{"formula": "monoclinic ZrO2", "sg": "P21/c", "case": "Si on Zr's site, charge 0", "xc": "r2SCAN", "Bader atomic charge at a single O site (distance to defect centre: 1.6 Å) [e]": -1.50, "⟨q_Bader⟩ over 3 O atoms at 1.7 Å from the defect centre [e]": -1.49, "Bader atomic charge at a single O site (distance to defect centre: 2.8 Å) [e]": -1.30, "Bader atomic charge at a single Zr site (distance to defect centre: 2.9 Å) [e]": 2.64, "⟨q_Bader⟩ over 2 O atoms at 3.0 Å from the defect centre [e]": -1.29, "Bader atomic charge at a single Zr site (distance to defect centre: 3.1 Å) [e]": 2.66}
{"formula": "adsorbed CH3C(CH2)CH3 on the Ru/Si-terminated (110) surface of CsCl-type RuSi", "xc": "detailed balance with unit sticking on rev-vdW-DF2", "remark": "this method missed its lab check on binding energies", "base-10 logarithm of the desorption rate constant in s⁻¹ at 200 °C": 9.0, "base-10 logarithm of the desorption rate constant in s⁻¹ at 300 °C": 10.4, "base-10 logarithm of the desorption rate constant in s⁻¹ at 400 °C": 11.3}
{"formula": "Si vacancy with added 3 H near the interface of SiO2 on Si(001) (model 3)", "case": "3.4 Å deep in Si, measured from interface 1", "xc": "HISS", "remark": "one site in one model; includes a wider rearrangement of the stack; not checked against measurements", "−ΔE for the capture of 3 free H atoms, with q = -1 before and after capture [eV]": 9.16, "binding energy (positive if bound) relative to 3 free H atoms (Fermi level at the CBM of Si) [eV]": 9.16}
{"formula": "cubic HfN", "sg": "Fm-3m", "case": "C randomly substituted for N, concentration 24% on the nitrogen sublattice, 12.0 per 100 sites overall", "xc": "PBEsol", "typical C–C NN distance [Å]": 3.20, "typical interatomic distance from carbon to the closest nitrogen atom [Å]": 3.18, "typical interatomic distance from carbon to the closest hafnium atom [Å]": 2.23, "typical N–N NN distance [Å]": 3.17, "typical interatomic distance from nitrogen to the closest hafnium atom [Å]": 2.25, "typical Hf–Hf NN distance [Å]": 3.17}
{"formula": "Ir", "sg": "Fm-3m", "case": "He trapped at a vacancy", "xc": "r²SCAN+rVV10 on rescaled r²SCAN geometries", "remark": "not checked against measurements", "log10 of the vacancy-to-host-atom ratio at which half of the helium is trapped at 100 °C": -68.8, "log10 of the vacancy-to-host-atom ratio at which half of the helium is trapped at 400 °C": -37.6, "log10 of the vacancy-to-host-atom ratio at which half of the helium is trapped at 800 °C": -23.1}
{"formula": "gas-phase reaction ScCl → Sc + Cl", "xc": "a collision-limit estimate on PBE0-D3(BJ)", "remark": "not checked against measurements; a ground state's spin is unsure", "upper limit of log10 k∞ (k∞ in s⁻¹) at 200 °C": -34.4, "upper limit of log10 k∞ (k∞ in s⁻¹) at 300 °C": -25.7, "upper limit of log10 k∞ (k∞ in s⁻¹) at 400 °C": -19.6}
{"formula": "amorphous Al2O3 with 7.2 OH per nm²", "case": "butylphosphonic acid adsorbed, 1.11 nm² cell", "xc": "ωB97M-V//r²SCAN+rVV10", "remark": "not checked against measurements; one patch of a glass that a learned potential made; the slab has a lower form", "adsorption energy of the intact molecule, negative when bound [eV]": -2.54}
{"formula": "InGaZnO4 in a low-density amorphous state at 5.24 g/cm³", "case": "O atom (bonded to 1 In, 1 Ga and 1 Zn; 2.78 Å from the defect) at an O vacancy holding one H (charge +1; as H on metal; the missing O was bonded to 1 Ga and 2 Zn; nearest metals Ga at 1.6 Å, Zn at 2.0 Å, Zn at 2.1 Å, Zn at 3.4 Å and Ga at 3.6 Å)", "xc": "r2SCAN", "remark": "not checked against measurements; a learned potential made the glass; without the cell's charged background, about 0.2 eV higher per unit of positive charge; with the core hole its sign may differ", "initial-state chemical shift of the O 1s binding energy from its mean in the defect-free film [eV]": 0.06, "initial-state oxygen 1s core-electron binding energy minus that of the same atom without the defect [eV]": 0.11}
{"formula": "anatase TiO2:Sn (4 Sn_Ti per 8 f.u.)", "case": "one quasi-random realization, no residual stress", "xc": "LDA", "remark": "the same calculation in r2SCAN+rVV10 missed its lab check; these methods wrongly put other TiO2 phases below rutile", "ΔE vs. rutile [meV per formula unit]": 102.3}
{"formula": "β-phase ZrF4(100)", "case": "reaction ZrCl3* + F* → Zr vacancy + ZrFCl3(g) at a top Zr atom (originally bonded to 6 F), 1.54 nm² surface cell", "xc": "rev-vdW-DF2//r²SCAN+rVV10", "remark": "not checked against measurements; a state may be metastable", "E_des(etch product) [eV]": 2.00}
{"formula": "CH3CH(CH3)CH(CH3)CH3 adsorbed on Al-terminated RuAl(100)", "xc": "rev-vdW-DF2", "remark": "this method missed its lab check on binding energies", "adsorption free energy in the harmonic approximation at 200 °C and 10 Pa [eV]": 0.65, "adsorption free energy in the harmonic approximation at 300 °C and 10 Pa [eV]": 0.88, "adsorption free energy in the harmonic approximation at 400 °C and 10 Pa [eV]": 1.11}
{"formula": "reaction acac* → CH3CCHC(CH3)O* + O* on Al-terminated θ-CuAl2(001)", "case": "acac: acetylacetonate", "xc": "rev-vdW-DF2", "remark": "this method missed its lab check; the surface itself rearranges", "activation barrier relative to the adsorbed reactant [eV]": 0.16}